Simulation summary

| formula | case | theory | remark | transition-state energy relative to the neutral passivated site and a hole at the Si$_{0.75}$Ge$_{0.25}$ valence-band maximum [eV] |
|---|---|---|---|---|
| Si dangling bond bonded to two Si atoms and one O atom near the SiO$_2$/strained Si$_{0.75}$Ge$_{0.25}$(001) interface, Si$_{0.75}$Ge$_{0.25}$ at the in-plane lattice constant of Si | 0.7 Å into the Si0.75Ge0.25 from interface 2, total charge +1, reaction: Si-H → H in one of that atom's back bonds | HSE | one path at one site in one model; this method missed its lab check | 1.96 |